First-principles data

According to DFT (LDA), K2SnMg2Te4 (C2/m, no. 12) (remark: doubtful: it includes the strain energy of another functional's geometry) has a formation enthalpy of -0.80 eV/atom.